First-principles data

* a-Hf0.9Al0.05Si0.05O0.79N0.79: r2SCAN+rVV10 (remark: a learned potential made the glass) Cahill-Watson-Pohl minimum thermal conductivity at T = 300 K 0.93 W m-1 K-1, Cahill–Pohl κ_min in the high-temperature limit 1.0 W m-1 K-1, longitudinal sound velocity 4.96 km s⁻¹, transverse sound velocity 2.56 km s⁻¹
* amorphous 57ZrO2–21.8HfO2–17.6BaO–3.6Sc2O3 (mol%): r2SCAN+rVV10 (remark: a learned potential made the glass) Cahill-Watson-Pohl minimum thermal conductivity at T = 300 K 0.88 W m-1 K-1, Cahill–Pohl κ_min in the high-temperature limit 0.98 W m-1 K-1, longitudinal sound velocity 5.00 km s⁻¹, transverse sound velocity 2.61 km s⁻¹
* amorphous 86ZrO2–14BaO (mol%): r2SCAN+rVV10 (remark: a learned potential made the glass) Cahill-Watson-Pohl minimum thermal conductivity at T = 300 K 0.94 W m-1 K-1, Cahill–Pohl κ_min in the high-temperature limit 1.1 W m-1 K-1, longitudinal sound velocity 5.47 km s⁻¹, transverse sound velocity 2.79 km s⁻¹
* amorphous 44.4In2O3–16.9Ga2O3–22.6SnO2–16.1WO3 (mol%): r2SCAN+rVV10 (remark: a learned potential made the glass) Cahill-Watson-Pohl minimum thermal conductivity at T = 300 K 0.90 W m-1 K-1, Cahill–Pohl κ_min in the high-temperature limit 0.99 W m-1 K-1, longitudinal sound velocity 4.85 km s⁻¹, transverse sound velocity 2.48 km s⁻¹
* amorphous 87HfO2–13Nb2O5 (mol%): r2SCAN+rVV10 (remark: a learned potential made the glass) Cahill-Watson-Pohl minimum thermal conductivity at T = 300 K 0.90 W m-1 K-1, Cahill–Pohl κ_min in the high-temperature limit 0.99 W m-1 K-1, longitudinal sound velocity 4.69 km s⁻¹, transverse sound velocity 2.46 km s⁻¹
* a-Al25Si12.5O62.5: r2SCAN+rVV10 (remark: a learned potential made the glass) Cahill-Watson-Pohl minimum thermal conductivity at T = 300 K 1.3 W m-1 K-1, Cahill–Pohl κ_min in the high-temperature limit 1.7 W m-1 K-1, longitudinal sound velocity 7.27 km s⁻¹, transverse sound velocity 4.14 km s⁻¹
* a-Zr0.53Hf0.4La0.07O0.786N0.786: r2SCAN+rVV10 (remark: a learned potential made the glass) Cahill-Watson-Pohl minimum thermal conductivity at T = 300 K 0.95 W m-1 K-1, Cahill–Pohl κ_min in the high-temperature limit 1.1 W m-1 K-1, longitudinal sound velocity 5.30 km s⁻¹, transverse sound velocity 2.73 km s⁻¹
* a-Se50Te50: r2SCAN+rVV10 (remark: a learned potential made the glass; its conductivities tend to be high) Cahill-Watson-Pohl minimum thermal conductivity at T = 300 K 0.23 W m-1 K-1, Cahill–Pohl κ_min in the high-temperature limit 0.23 W m-1 K-1, longitudinal sound velocity 2.08 km s⁻¹, transverse sound velocity 1.10 km s⁻¹
* amorphous Hf60Zr33Sr7 oxide: r2SCAN+rVV10 (remark: a learned potential made the glass) Cahill-Watson-Pohl minimum thermal conductivity at T = 300 K 0.94 W m-1 K-1, Cahill–Pohl κ_min in the high-temperature limit 1.0 W m-1 K-1, longitudinal sound velocity 4.94 km s⁻¹, transverse sound velocity 2.65 km s⁻¹
* amorphous 51.6In2O3-38.7SnO2-9.7Ga2O3 (mol%): r2SCAN+rVV10 (remark: a learned potential made the glass) Cahill-Watson-Pohl minimum thermal conductivity at T = 300 K 0.91 W m-1 K-1, Cahill–Pohl κ_min in the high-temperature limit 1.0 W m-1 K-1, longitudinal sound velocity 5.01 km s⁻¹, transverse sound velocity 2.54 km s⁻¹
* amorphous 67SiO2–13.6Al2O3–19.3BaO (mol%): r2SCAN+rVV10 (remark: a learned potential made the glass) Cahill-Watson-Pohl minimum thermal conductivity at T = 300 K 0.93 W m-1 K-1, Cahill–Pohl κ_min in the high-temperature limit 1.0 W m-1 K-1, longitudinal sound velocity 5.15 km s⁻¹, transverse sound velocity 2.99 km s⁻¹
* amorphous In35Zn26W20Sn19 oxide: r2SCAN+rVV10 (remark: a learned potential made the glass) Cahill-Watson-Pohl minimum thermal conductivity at T = 300 K 0.83 W m-1 K-1, Cahill–Pohl κ_min in the high-temperature limit 0.91 W m-1 K-1, longitudinal sound velocity 4.51 km s⁻¹, transverse sound velocity 2.26 km s⁻¹
* a-C79H21 (2.713 g/cc): r2SCAN+rVV10 (remark: a learned potential made the glass; the glass is under strong stress) Cahill-Watson-Pohl minimum thermal conductivity at T = 300 K 2.0 W m-1 K-1, Cahill–Pohl κ_min in the high-temperature limit 5.3 W m-1 K-1, longitudinal sound velocity 14.4 km s⁻¹, transverse sound velocity 8.57 km s⁻¹
* amorphous Hf52Sc48 oxynitride with 29% N: r2SCAN+rVV10 (remark: a learned potential made the glass) Cahill-Watson-Pohl minimum thermal conductivity at T = 300 K 0.99 W m-1 K-1, Cahill–Pohl κ_min in the high-temperature limit 1.1 W m-1 K-1, longitudinal sound velocity 5.38 km s⁻¹, transverse sound velocity 2.79 km s⁻¹
* a-Si0.75Al0.25O0.768N0.738: r2SCAN+rVV10 (remark: a learned potential made the glass) Cahill-Watson-Pohl minimum thermal conductivity at T = 300 K 1.4 W m-1 K-1, Cahill–Pohl κ_min in the high-temperature limit 2.0 W m-1 K-1, longitudinal sound velocity 8.45 km s⁻¹, transverse sound velocity 4.88 km s⁻¹
* amorphous Ge33Te35Se32: r2SCAN+rVV10 (remark: a learned potential made the glass; its conductivities tend to be high) Cahill-Watson-Pohl minimum thermal conductivity at T = 300 K 0.26 W m-1 K-1, Cahill–Pohl κ_min in the high-temperature limit 0.27 W m-1 K-1, longitudinal sound velocity 2.30 km s⁻¹, transverse sound velocity 1.25 km s⁻¹